Simulation summary

Mo2Mn3Si (P63/mmc, hexagonal), (10-10) face
functional: DFT-r2SCAN
work function Φ: 4.48 eV

Cu3SiO4 (I-42m, tetragonal)
functional: DFT-r2SCAN
ρ: 5.34 g/cm^3
E_hull (compound itself excluded from the hull): 144 meV per atom
atomization energy per atom: 4.84 eV/atom